With HISS, we obtain for MnBeGeSiAs4 (space group I-4) a calculated band gap of 0.95 eV. Calculations on KNaCu2Se2 (space group P-3m1) (under biaxial strain of -1% in the (0001) plane) with LDA yield a calculated band gap of 0.50 eV. With LDA, we obtain for Cu2HgSnS2Se2 (space group C2) a calculated band gap of 0.00 eV. With HSE06, we obtain for HfZrSi2O8 (space group I-4) (under biaxial strain of -1.2% in the (001) plane) a calculated band gap of 6.18 eV. With TASK, we obtain for Sc2InAl2N5 (space group R-3m) (under biaxial strain of -1.2% in the (0001) plane) a calculated band gap of 1.61 eV. With vdW-DF3-opt2, we obtain for ZnSe (zinc selenide) (space group P42/mnm) a calculated band gap of 1.20 eV. In experiments on ZnSe (phase not stated), the band gap is 2.8 eV (77 K). Calculations on NbSnSe2 (space group P-6m2) with r²SCAN yield a calculated band gap of 0.00 eV. Calculations on InGa2P3 (space group P3m1) (under biaxial strain of -1.6% in the (0001) plane) with GLLB-SC yield a calculated band gap of 1.90 eV. With HSE06, we obtain for K4Pb2BiSb3 (space group Cm) a calculated band gap of 0.49 eV. With TASK, we obtain for Mg2CdZnO4 (space group I-42m) a calculated band gap of 2.90 eV. With HISS, we obtain for TaRuFeZn (space group Imm2) a calculated band gap of 0.00 eV. With r²SCAN+rVV10, we obtain for L12 MnNi3 (uniaxial strain ε = -2% along [001]) a calculated band gap of 0.00 eV. In experiments on unstrained MnNi3 (ordered fcc, Pm-3m), the band gap is 0 eV (metallic, no gap). Calculations on Y2Ni2Te (space group P-6m2) (+2% biaxial strain in the (0001) plane, other dimensions held) with PBEsol yield a calculated band gap of 0.00 eV. With revPBE0, we obtain for Mg2Zn3S3Te2 (space group R3m) (cell parameters taken from Cd2Zn3S3Te2) a calculated band gap of 1.94 eV. Calculations on PdAu2Zn2 (space group R-3m) (under biaxial strain of -0.5% in the (0001) plane) with HSE06 yield a calculated band gap of 0.00 eV. With HSE06, we obtain for CaCuN (space group P42/mmc) a calculated band gap of 1.44 eV.